Simulation summary

With DFT (r2SCAN), we obtain for Cu1 F1 S1 (P$\bar{1}$, no. 2) a formation energy from the elements of -1.0 eV per atom.
Calculations on Sb2 Te5 (R$\bar{3}$m, no. 166) with vdW-DF-cx yield a formation energy from the elements of 0.0 eV per atom.
Calculations on β-SnS (Cmcm, no. 63) with rev-vdW-DF2 yield a formation energy from the elements of -0.5 eV per atom. Experimentally, SnS (Pnma) has a formation enthalpy of -100 kJ/mol (298 K).
With DFT (r2SCAN), we obtain for Ge2 O4 Sc4 Te1 (C2/c, no. 15) a formation energy from the elements of -2.6 eV per atom.
Calculations on Lu1 Se2 (Immm, no. 71) with vdW-DF-cx yield a formation energy from the elements of -1.5 eV per atom.
With DFT (r2SCAN), we obtain for Ge10 La8 O13 Si8 (P$\bar{3}$m1, no. 164) a formation energy from the elements of -2.0 eV per atom.
Calculations on In1 O6 Sb2 (P$\bar{3}$1m, no. 162) with r²SCAN+rVV10 yield a formation energy from the elements of -1.6 eV per atom.
Calculations on D019 Fe$_3$Sn with DFT (r2SCAN) yield a formation energy from the elements of 0.1 eV per atom.